Simulation summary

Ca2 I6 Pb1 (C2/m)
functional: vdW-DF2
remark: doubtful
hole effective mass (harmonic mean over directions): 1.186 m₀

S1 Se2 Y2 (R-3m), lattice parameters set to Bi2SSe2 values
functional: HSE06+D3
lowest zone-center optical phonon frequency (negative if imaginary): 53.08 1/cm